Calculated properties

the aqueous cleavage of the Al-Sb bond of Al(OH)2(H2O)-SbH2 (a cluster model of AlSb) by HCl (3 further explicit waters, etchant at 1 mol/L, its parts already together, a path on which the metal first binds the new group) was studied in PBE0-D3(BJ)/SMD//B3LYP-D4 (remark: this method missed its lab check; includes the metal's uptake of water; the metal may hold too few waters), where its Gibbs energy of the product complex relative to the separated reactants (25 °C) equals -82.3 kJ/mol.
the SiH3-SiH3 + HCl reaction in water (Si–Si cleavage, cluster model of Si) (3 further explicit waters, etchant at 1 mol/L, its parts already together, direct path with no adduct) was studied in LC-ωPBE-D3(BJ)/SMD//B3LYP-D4 (remark: this method missed its lab check; a structure keeps a stray imaginary mode), where its Gibbs energy of the product complex relative to the separated reactants (25 °C) equals -33.5 kJ/mol.
Ge-O bond breaking by HF2⁻(aq) in GeO2 modeled as a GeCl2(OH)-OGeH3 cluster (3 further explicit waters, etchant at 1 mol/L, associative path) was studied in ωB97M-V/SMD//B3LYP-D4 (remark: this method missed its lab check), where its Gibbs energy of the product complex relative to the separated reactants (25 °C) equals -7.8 kJ/mol.
Within r2SCAN-D4/SMD//B3LYP-D4, the aqueous cleavage of the Sn-O bond of Sn(OH)3-OSi(OH)3 (a cluster model of a silicate of Sn) by HCl (3 further explicit waters, etchant at 1 mol/L, its parts already together, a path on which the metal first binds the new group) (remark: this method missed its lab check; includes the metal's uptake of water; the metal may hold too few waters; forms with a further bridge, which can be much lower, were left out) is found to have a Gibbs energy of the product complex relative to the separated reactants (25 °C) of -71.7 kJ/mol.
Within PBE0-D3(BJ)/SMD//B3LYP-D4, Si-O bond breaking by HF2⁻(aq) in SiO2 modeled as a Si(OSiH3)(OH)2-OH cluster (3 further explicit waters, etchant at 1 mol/L, associative path) (remark: this method missed its lab check) is found to have a Gibbs energy of the product complex relative to the separated reactants (25 °C) of -3.0 kJ/mol.
the aqueous cleavage of the Si-Si bond of SiH3-SiH3 (a cluster model of silicon) by water (helped by NH3) (3 further explicit waters, etchant at 1 mol/L, associative path) was studied in DLPNO-CCSD(T)/CBS//B3LYP-D4 plus ωB97M-V/SMD solvation (remark: this method missed its lab check), where its Gibbs energy of the product complex relative to the separated reactants (25 °C) equals -43.5 kJ/mol.
Within ωB97M-V/C-PCM//B3LYP-D4, the aqueous cleavage of the In-O bond of InF2(H2O)-OIn(OH)2(H2O) (a cluster model of In2O3) by HF2⁻ (3 further explicit waters, etchant at 1 mol/L, a path on which the metal first binds the new group) (remark: this method missed its lab check; includes the metal's uptake of water; the metal may hold too few waters; forms with a further bridge, which can be much lower, were left out) is found to have a Gibbs energy of the product complex relative to the separated reactants (25 °C) of -74.3 kJ/mol.
Si-O bond breaking by F⁻(aq) in SiO2 modeled as a Si(OH)F2-OSi(OH)3 cluster (3 further explicit waters, etchant at 1 mol/L, associative path) was studied in r2SCAN-D4/SMD//B3LYP-D4 (remark: this method missed its lab check), where its Gibbs energy of the product complex relative to the separated reactants (25 °C) equals -24.3 kJ/mol.
Within ωB97M-V/SMD//B3LYP-D4, the cleavage of the Si–O bond by H3PO4 in water for the SiF3-OSiH3 cluster model of SiO2 (3 further explicit waters, etchant at 1 mol/L, associative path) (remark: this method missed its lab check) is found to have a Gibbs energy of the product complex relative to the separated reactants (25 °C) of 28.7 kJ/mol.
Within LC-ωPBE-D3(BJ)/SMD//B3LYP-D4, F⁻-promoted aqueous Si-Si hydrolysis in Si(SiH3)(OH)2-SiH3 (Si cluster model) (3 further explicit waters, etchant at 1 mol/L, associative path) (remark: this method missed its lab check) is found to have a Gibbs energy of the product complex relative to the separated reactants (25 °C) of -90.0 kJ/mol.
Within ωB97M-V/SMD//B3LYP-D4, the aqueous cleavage of the Si-O bond of Si(OH)3-OHf(OH)3 (a cluster model of a silicate of Hf) by acid hydrolysis with H3O⁺ (3 further explicit waters, etchant at 1 mol/L, associative path) (remark: this method missed its lab check; includes the metal's uptake of water; the metal may hold too few waters; forms with a further bridge, which can be much lower, were left out) is found to have a Gibbs energy of the product complex relative to the separated reactants (25 °C) of -42.4 kJ/mol.
Within PBE0-D3(BJ)/SMD//B3LYP-D4, Hf-O bond breaking by F⁻(aq) in HfO2 modeled as a Hf(OH)3-OHf(OH)3 cluster (no further explicit waters, etchant at 1 mol/L, a path on which the metal first binds the new group) (remark: this method missed its lab check; includes the metal's uptake of water; the metal may hold too few waters; with so few waters the separated reactants lie too high, so the etchant seems too reactive; forms with a further bridge, which can be much lower, were left out) is found to have a Gibbs energy of the product complex relative to the separated reactants (25 °C) of -9.3 kJ/mol.